DFT results

We ran r2SCAN on Ge1 Ru2 Ti1 (P4/mmm) and found that its mean atomic volume is 13.8 Å^3/atom.
When KPuVCl6 (P-31c) is calculated with r²SCAN+U+rVV10, the calculated band-gap energy is 1.11 eV.
When Pd3IrTe8 (C2/m) is calculated with r²SCAN+rVV10, the real part of the relative permittivity at 633 nm is -11 and the absorptive part ε2 of the complex permittivity for 633 nm light is 24.
We ran r2SCAN on Ge6 Mg4 Pt7 (Im3̄m) (remark: metallic, and in good metals electrons carry most of the heat) and found that its Pugh ratio (K/G) is 2.20, its longitudinal wave velocity is 4.51 km s⁻¹, its S-wave velocity VS is 2.40 km s⁻¹, its average sound speed v_avg is 2.68 km s⁻¹, its Debye temperature TD is 315 K and its minimum phonon thermal conductivity is 0.81 W/m·K.
When Mg1 P1 Pd5 (P4/mmm) is calculated with r2SCAN, the optical reflectivity R at 450 nm is 56 %, the optical reflectivity R at 550 nm is 60 %, the optical reflectivity R at 633 nm is 62 % and the optical reflectivity R at 650 nm is 61 %.
We ran r²SCAN+U on Fe1 K1 O7 P2 (P2₁/c) and found that its spacing between the uppermost valence band and the next one of like spin is 0.07 eV.
We ran r²SCAN+rVV10 on C12H12N2O4S2 (C2/c) and found that its calculated smallest direct band-gap energy Eg,dir is 2.51 eV.
When Fe1 Mn2 O6 Ta1 (R3) is calculated with r²SCAN+U, the basal-plane hole effective mass is 8.1 mₑ and the m*h,∥c is 44 mₑ.
We ran HSE06 on As4 Ca3 In2 (C2/c) and found that its calculated band-gap energy is 1.31 eV.
When Ga1 Pt2 (Pmma) is calculated with r2SCAN, the bare plasma frequency ωpl is 1.86 eV, the root-mean-square Fermi velocity is 3.66 ×10⁵ m/s, the product of resistivity and mean free path is 56.0 ×10⁻¹⁶ Ω m², the minimum plasma frequency is 1.60 eV, the maximum plasma frequency is 2.12 eV and the best-axis ρλ is 41.0 ×10⁻¹⁶ Ω m².
We ran r2SCAN on Ba1 P2 Pt2 Y1 (P3̄m1) and found that its enthalpy of formation is -1.37 eV atom⁻¹.
When Ba2 Cu1 Pd3 Sb4 (P4̄m2) is calculated with r2SCAN, the Ba-site Vzz is 2.36 ×10²¹ V/m², the asymmetry parameter of the electric field gradient at Ba is 0.87, the magnitude of the Ba quadrupole coupling constant is 13.5 MHz, the highest Ba NQR frequency is 7.53 MHz and the Cu-site Vzz is -0.04 ×10²¹ V/m².
When B1 Ca1 H3 Ni1 O10 P2 (C2/c) is calculated with HSE06, the maximum absolute site-projected moment within Ni spheres is 1.75 μB.
We ran r2SCAN on IrIn2Sn (Cmcm) and found that its unscreened Drude plasma frequency ħω_p is 4.10 eV, its lowest principal unscreened plasma frequency is 3.70 eV, its energy of the lowest plasmon mode is 13.65 eV, its solar absorptance of an opaque sample is 41 %, its daylight transmission at 10 nm thickness is 18 % and its hyperbolic spectral bandwidth Δ(ħω) is 0.00 eV.
When Cu1 Pt1 Ru1 Ta1 (F4̄3m) is calculated with r2SCAN, the 5d orbital population per Ta atom (occupied states) is 3.8, the centre of gravity of the occupied Ta 5d states with respect to the Fermi energy is -3.80 eV, the 4d orbital population per Ru atom (occupied states) is 7.5, the centre of gravity of the occupied Ru 4d states with respect to the Fermi energy is -2.77 eV, the 5d orbital population per Pt atom (occupied states) is 8.8 and the centre of gravity of the occupied Pt 5d states with respect to the Fermi energy is -4.76 eV.
We ran r2SCAN on the 119Sn Mössbauer spectrum of GaAlSn (P21/m) and found that its tin isomer shift referenced to SnO₂ or CaSnO₃ is 2.45 mm/s, its quadrupole splitting ΔEQ of Sn is -0.59 mm/s, its Sn-site Vzz is 7.11 ×10²¹ V/m² and its asymmetry parameter of the electric field gradient at Sn is 0.21.
We ran r2SCAN on Cr1 Cu1 S4 Sn1 (Imma) and found that its electron effective mass m* is 0.61 mₑ.
We ran r2SCAN on Y2Ga5 (C2/m) and found that its abs. cross section per particle volume (small sphere in water, 400–700 nm) is 11 μm²/μm³ and its abs. cross section per particle volume (small sphere in water, 700–1350 nm) is 4.3 μm²/μm³.
When Ge1 Mg5 Pt4 (P4/mmm) is calculated with r2SCAN, the Pt 5d contribution to N(EF) in states per eV per Pt atom is 0.25, the Ge 4s contribution to N(EF) in states per eV per Ge atom is 0.066 and the Ge 4p contribution to N(EF) in states per eV per Ge atom is 0.40.
We ran r2SCAN on Cu5 La1 Pd7 (Imm2) and found that its imaginary part of the interband dielectric function at 3 eV is 15 and its imaginary part of the interband dielectric function at 5 eV is 5.7.
We ran HSE06 on O8 P2 Rb2 U1 (P3̄) and found that its calculated band-gap energy is 3.46 eV.
When Ag1 Cs2 F6 Lu1 (Fm3̄m) is calculated with r²SCAN shifted to the HSE06 gap, the direct absorption edge (α = 10 μm⁻¹) is 7.91 eV, the coefficient of direct absorption for 589 nm light is 0.00 per μm and the ideal solar cell efficiency η (thickness L = 0.5 μm, direct absorption) is 0.0 %.
When Ir-193 Mossbauer data on Fe4 Ir15 V1 (P4/mmm) is calculated with r2SCAN, the site-averaged isomer shift δIS (rel. to Ir metal) is 0.46 mm/s.
We ran r²SCAN+U on In1 Mo1 O4 (Cmmm) and found that its magnitude of the Mo quadrupole coupling constant is 3.24 MHz and its highest Mo NQR frequency is 0.964 MHz.
We ran r²SCAN+rVV10 on Cs2SrMgAs2 (P-4m2) and found that its Mg–As nearest-neighbor distance is 2.96 Å, its Sr–As nearest-neighbor distance is 2.96 Å and its Cs–As nearest-neighbor distance is 3.73 Å.
We ran r2SCAN on Fe1 Pt1 Zr4 (I422) and found that its Zr atomic magnetic moment μ(Zr) is -0.05 μB, its Fe atomic magnetic moment μ(Fe) is 2.56 μB and its Pt atomic magnetic moment μ(Pt) is 0.08 μB.
We ran r2SCAN on La2Pd6Al (R-3m) and found that its bare plasma frequency ωpl is 4.17 eV, its root-mean-square Fermi velocity is 5.98 ×10⁵ m/s, its product of resistivity and mean free path is 18.2 ×10⁻¹⁶ Ω m², its minimum plasma frequency is 3.52 eV, its maximum plasma frequency is 5.25 eV and its best-axis ρλ is 12.6 ×10⁻¹⁶ Ω m².
When As4 Cu4 La3 O2 (I4/mmm) is calculated with r2SCAN, the G is 42.1 GPa, the Young's modulus is 109 GPa, the Poisson's ratio is 0.29, the volumetric mass density is 7.05 g/cm³, the bulk modulus is 87.3 GPa and the A^U is 0.44.
We ran r²SCAN+rVV10 on C₁₂H₁₁AgF₃N₃O₃S₂ (P1̄) and found that its E above hull is 291 meV/atom, its cohesive energy is 4.75 eV atom⁻¹ and its volumetric mass density is 2.10 g/cm³.
We ran r²SCAN+rVV10 on Cs2PoI4 (I4/mmm) and found that its Po–I nearest-neighbor distance is 3.05 Å and its Cs–I nearest-neighbor distance is 3.89 Å.
When C₁₃H₁₆AgClN₂ (P1̄) is calculated with HSE06, the calculated smallest direct band-gap energy Eg,dir is 4.67 eV and the calculated Eg (with SOC) is 4.62 eV.
When ordered Cs₀.₅Rb₀.₅CaSb (P4mm) is calculated with r²SCAN+rVV10, the average net Bader charge per Cs atom is 0.68 e, the average net Bader charge per Rb atom is 0.75 e, the average net Bader charge per Ca atom is 1.37 e and the average net Bader charge per Sb atom is -2.08 e.